First-principles data

Formula	Case	Method	Remark	⁷¹Ga quadrupole coupling C_Q (eQV_zz/h) [MHz]
amorphous InGaZnO4	Ga atom (bonded to 4 O; 3.69 Å from the defect) at an O vacancy (charge 0; the missing O was bonded to 1 In and 3 Zn; nearest metals Zn at 1.7 Å, Zn at 1.9 Å, In at 2.0 Å, Zn at 2.5 Å and Ga at 3.5 Å)	LAK on r²SCAN geometries	such values missed their lab check; a learned potential made the glass; it may ionize in a larger cell	17.9
amorphous Ga2O3	Ga atom (bonded to 5 O; 3.47 Å from the defect) at an O vacancy holding one H (charge +1; as H on metal; the missing O was bonded to 3 Ga; nearest metals Ga at 1.7 Å, Ga at 2.5 Å, Ga at 2.6 Å, Ga at 3.6 Å and Ga at 3.6 Å)	HSE06 on r²SCAN geometries	such values missed their lab check; a learned potential made the glass; includes a lasting rearrangement of the glass; the sign means little, as η is near 1	10.4